hydroxylated (1̄11) surface of monoclinic HfO₂ with 2.3 terminal and 2.3 bridging OH groups per nm², B atom (bonded to 3 H, and to O of the surface) of intact adsorbed BH3, coverage 0.76 per nm² | HSE06 ΔSCF on r²SCAN+rVV10 geometries (remark: not checked against measurements) | core-level B 1s binding-energy shift (relative to B bonded to 3 H in gaseous BH3) -3.18 eV
zinc-blende boron nitride, boron on the nitrogen site, net spin 2 μB at charge 0 and 1 μB at charge -1 | r²SCAN + one-dimensional multiphonon theory with HSE06 coupling (remark: the spin is unsure; from an extrapolated curve; other routes probably dominate; such values missed their lab check badly, and real capture can be far faster) | direct multiphonon capture cross-section at 300 K (electron capture at charge 0) 1e-24 cm² | direct multiphonon capture cross-section at 300 K (hole capture at charge -1) 1.8e-16 cm²
amorphous indium-zinc oxide (2:1 In:Zn), metal with a share of the trapped electrons at interstitial H (charge -1; with two electrons trapped on metals) | LAK ΔSCF on r²SCAN geometries (remark: not checked against measurements; a learned potential made the glass; without the cell's charged background, about 0.2 eV higher per unit of positive charge; most sites may ionize in a larger cell; some sites aren't minima in HSE06; most sites include a lasting rearrangement of the glass; most sites are probably less stable than at charge +1) | core-level In 3d binding-energy shift (relative to its element's mean in the defect-free film, mean over 49 sites where that is In) -0.39 eV | core-level In 3d binding-energy shift (relative to its element's mean in the defect-free film, lowest of 49 sites where that is In) -1.15 eV | core-level In 3d binding-energy shift (relative to its element's mean in the defect-free film, highest of 49 sites where that is In) 0.16 eV | core-level In 3d binding-energy shift (relative to its element's mean in the defect-free film, mean over the 10 sites where it's bonded to 3 O) -0.25 eV | core-level In 3d binding-energy shift (relative to its element's mean in the defect-free film, mean over the 32 sites where it's bonded to 4 O) -0.40 eV | core-level In 3d binding-energy shift (relative to its element's mean in the defect-free film, mean over the 7 sites where it's bonded to 5 O) -0.51 eV
N₂H₄* → 2 NH₂* over rhodium(111) bearing 1.9 (EtCp) per nm², 1.57 nm² cell | harmonic transition-state theory on optB88-vdW//rev-vdW-DF2 (remark: the same calculation in rev-vdW-DF2 missed its lab check on clean surfaces' barriers) | log10 of the forward rate constant in s⁻¹ (200 °C) 8.3 | log10 of the forward rate constant in s⁻¹ (300 °C) 8.9 | log10 of the forward rate constant in s⁻¹ (400 °C) 9.4 | log10 of the backward rate constant in s⁻¹ (300 °C, per site at unit coverages) -1.5
CH3 adsorbed on Al-terminated γ-TiAl(110) precovered with 3.7 CH3CH(CH3)O per nm², 1.37 nm² cell | rev-vdW-DF2 (remark: this method missed its lab check on clean surfaces; the search may have missed a lower arrangement of the layer) | adsorption energy (negative if bound) -1.93 eV | change in adsorption energy from the clean surface (positive if weaker) -0.06 eV
the reaction SiH3CH3* → SiH2CH3* + H* on Si-terminated NbSi2(10-12) precovered with 16.3 F per nm², 1.53 nm² cell | harmonic transition-state theory on RPBE//rev-vdW-DF2 (remark: the surface itself rearranges; it may split as it lands; the layer has a lower arrangement that the search missed; the layer rearranges into a higher form than its reference, and a lower one may exist; may include a further rebuilding of the surface; the reactant is unbound in this method, so this means little) | log10 of the forward rate constant in s⁻¹ (200 °C) -11.6 | log10 of the forward rate constant in s⁻¹ (300 °C) -7.6 | log10 of the forward rate constant in s⁻¹ (400 °C) -4.8
lone Mn adatom at a square-microfaceted A step on Ru(0001) | transition-state theory on PBEsol (remark: the same calculation in r2SCAN+rVV10 missed its lab check on barriers) | rate per path of descending the step by a hop (25 °C) 6800 s⁻¹ | rate per path of descending the step by a hop (100 °C) 360000 s⁻¹ | rate per path of descending the step by a hop (250 °C) 3.4e+07 s⁻¹ | rate per path of descending the step by a hop (400 °C) 4.2e+08 s⁻¹
bare rutile GeO2(110), ordered monolayer of the phosphonic acid C4H11O3P (R-PO(OH)2 → RPO3H* + H*, R = butyl, H* on a surface anion) | r²SCAN+rVV10 on rev-vdW-DF2 geometries (remark: not checked against measurements; sensitive to the slab's thickness; a small difference, which magnifies errors; at one density or more, not every molecule is bonded to the surface; at one density or more, protons moved, so the layer isn't quite the equation's product; at one density or more, a proton has passed between the heads, so the equation gives their average form) | reaction energy per added molecule (on going from 3.74 to 4.20 per nm², negative if favourable) -1.5 eV
alpha-quartz silicon dioxide, hydrogen–vacancy complex (Hᵢ–V_O), net spin 0 μB at charge +1 and 1 μB at charge 0 | HISS (remark: one charge is never the lowest (negative U)) | mass-weighted displacement ΔQ between the charge states (+1/0) 9.87 amu^½ Å | largest displacement of an atom between the charge states (+1/0) 0.83 Å
amorphous indium-zinc oxide (1:5 In:Zn), Zn atom (bonded to 4 O; 3.45 Å from the defect) at an O vacancy (charge +2; the missing O was bonded to 4 Zn; nearest metals Zn at 2.2 Å, Zn at 2.2 Å, Zn at 2.3 Å, Zn at 2.6 Å and In at 2.9 Å) | DFT (r2SCAN) (remark: such values missed their lab check; a learned potential made the glass) | quadrupole coupling C_Q of ⁶⁷Zn 11.8 MHz | field-gradient asymmetry η 0.74
a shorted capacitor of wurtzite ZnO (0001) between RhAl(110) electrodes, 8 cation planes thick, CsCl-type RhAl strained to fit the film, abrupt single-domain model | r²SCAN+rVV10 (remark: not checked against measurements) | mean out-of-plane polar cation-anion offset in the bulk 0.63 Å
amorphous Ga-Zn oxide (Ga:Zn = 1:2), Ga atom (neighbours O at 1.82, 1.83 and 1.86 Å; nearest metal Zn at 2.98 Å; 1.74 Å from the defect) with the most spin in its sphere at an O vacancy (charge +1; the missing O was bonded to 3 Ga and 1 Zn; nearest metals Ga at 1.7 Å, Ga at 1.9 Å, Ga at 2.3 Å, Zn at 2.4 Å and Ga at 3.1 Å) | LAK on r²SCAN geometries (remark: a learned potential made the glass; this form is never the stable one in HSE06) | net s spin on the atom (in its PAW sphere) 0.042 electrons | net p spin on the atom (in its PAW sphere) 0.075 electrons | net d spin on the atom (in its PAW sphere) 0.012 electrons